Simulation summary

Within VASP (PBEsol with hybrid band edges), WS2:Nb ([Nb] = 10^20.43 cm⁻³, growth temperature 1100 °C, anion share 0.85) is found to have a log10 of the p-type carrier density in 1/cm³ of 20.43 and a supersaturation of the dopant of -0.0725 eV.